Simulation summary

According to r2SCAN+rVV10//rev-vdW-DF2, the reaction CoCp(CO)2(g) + 5/2 HCHO(g) → Co(s) + 5/2 C2H2(g) + 9/2 CO(g) + 5/2 H2(g) (remark: this method missed its lab check, putting depositions too far uphill) has a ΔE_elec of reaction of 8.35 eV, a free energy change of the reaction at 200 °C, 1 bar of each gas of 3.45 eV, a free energy change of the reaction at 300 °C, 1 bar of each gas of 2.59 eV and a free energy change of the reaction at 400 °C, 1 bar of each gas of 1.72 eV.

At the harmonic transition-state theory on r2SCAN+rVV10//rev-vdW-DF2 level, Al(CH3)Cl2* dissociation to Al(CH3)Cl* and Cl* on the Al/Co-terminated CoAl(110) surface at a preadsorbed Al coverage of 13.2 nm⁻² (slab area 0.91 × 10⁻¹⁴ cm² per cell) (remark: the same calculation in rev-vdW-DF2 missed its lab check on clean surfaces' barriers; a bond is so stretched that an adsorbate may be little more than its pieces; the saddle has no imaginary mode on a rigid slab; the slab's lower magnetic state isn't used; may be too fast, as any rise to the separated fragments isn't counted; a reactant or product has no intact minimum; further bonds break past the saddle) shows a decadic logarithm of the forward rate coefficient in s⁻¹ at 200 °C of 9.2, a decadic logarithm of the forward rate coefficient in s⁻¹ at 300 °C of 9.8 and a decadic logarithm of the forward rate coefficient in s⁻¹ at 400 °C of 10.1.

At the LAK ΔSCF on r2SCAN geometries level, an In atom (with a share of the trapped electrons; neighbours O at 2.17, 2.21, 2.24, 2.32 and 2.33 Å; nearest metal Ga at 2.66 Å; 1.94 Å from the defect) at an O vacancy holding one H (charge -1; as H on metal; the missing O was bonded to 1 In and 2 Ga; nearest metals Ga at 1.7 Å, In at 1.9 Å, Ga at 2.1 Å, Ga at 3.1 Å and Ga at 3.6 Å) in amorphous In-Ga-O with In:Ga = 1:5 (remark: not checked against measurements; a learned potential made the glass; metals trap two of the electrons, and in HSE06 such forms are almost never as stable as charge +1; without the cell's charged background, about 0.2 eV higher per unit of positive charge) shows an In 3d core-level binding energy shift relative to the In average in the defect-free film of -0.39 eV.

At the RPBE//rev-vdW-DF2 level, the reaction Ru(acac)2(CO)2* → Ru(acac)(CO)2* + acac* on Al-terminated RuAl(100) precovered with 1.9 CH3CH(CH2)CH3 per nm² (1.61 nm² cell, acac: acetylacetonate) (remark: any barrier to entering the layer is left out; the top lies below the separated reactants or products) shows a TS energy vs. gas-phase reactant of -1.02 eV.